Computed values

Y2SrSe4 (space group P2/m, monoclinic)
functional: r²SCAN+rVV10
D_calc: 4.61 g/cm³
ΔE vs. competing phases: 41 meV atom⁻¹
cohesive energy (E_coh): 5.30 eV per atom
observed: Y2SrSe4 (CaFe2O4 type, Pnma): density = 5 g/cm³ (X-ray density)

orthorhombic perovskite potassium calcium fluoride
functional: vdW-DF3-opt2
D_calc: 2.74 g/cm³
ΔE vs. competing phases: -1 meV atom⁻¹
observed: KCaF3 (Pnma): density = 2.67 g/cm³ (single crystal, laser host, lightly Yb-doped)

Sn4Sr (space group Cmcm, orthorhombic)
functional: r²SCAN
D_calc: 6.45 g/cm³
ΔE vs. competing phases: 69 meV atom⁻¹
cohesive energy (E_coh): 3.26 eV per atom
electronic DOS g(E_F): 0.47 per eV per atom

AcTeSe (space group Immm)
functional: r²SCAN+rVV10
D_calc: 7.03 g/cm³
ΔE vs. competing phases: 39 meV atom⁻¹
cohesive energy (E_coh): 4.88 eV per atom
electronic DOS g(E_F): 0.19 per eV per atom

IrAsS (space group Pca2_1, orthorhombic)
functional: r²SCAN
D_calc: 10.13 g/cm³
cohesive energy (E_coh): 5.02 eV per atom
observed: IrAsS (pyrite-type derivative): density = 10.23 g/cm³ (298 K, X-ray density)

AlLi2B4 (space group R-3m, rhombohedral)
functional: r²SCAN
D_calc: 1.92 g/cm³
ΔE vs. competing phases: 56 meV atom⁻¹
cohesive energy (E_coh): 4.69 eV per atom
electronic DOS g(E_F): 0.17 per eV per atom

BaPt2 (space group Fd-3m)
functional: r²SCAN
D_calc: 13.74 g/cm³
cohesive energy (E_coh): 5.33 eV per atom
electronic DOS g(E_F): 0.46 per eV per atom

thallium metavanadate (space group Cm, monoclinic)
functional: r²SCAN+rVV10
D_calc: 7.01 g/cm³
ΔE vs. competing phases: 74 meV atom⁻¹
cohesive energy (E_coh): 5.21 eV per atom
observed: TlVO3 (Pbcm): density = 6.09 g/cm³ (290 K)

KLiHgS2 (space group P3m1)
functional: r²SCAN+rVV10
D_calc: 4.48 g/cm³
ΔE vs. competing phases: 12 meV atom⁻¹
cohesive energy (E_coh): 2.90 eV per atom

Pb2BO3F (space group P1, triclinic)
functional: r²SCAN
D_calc: 7.44 g/cm³
cohesive energy (E_coh): 5.04 eV per atom

GaMoB (space group Cmcm, orthorhombic)
functional: r²SCAN
D_calc: 8.42 g/cm³
ΔE vs. competing phases: 43 meV atom⁻¹
cohesive energy (E_coh): 5.20 eV per atom
electronic DOS g(E_F): 0.23 per eV per atom

MoTl3O3F3 (space group R3, rhombohedral)
functional: r²SCAN
D_calc: 7.35 g/cm³
ΔE vs. competing phases: -7 meV atom⁻¹
cohesive energy (E_coh): 4.31 eV per atom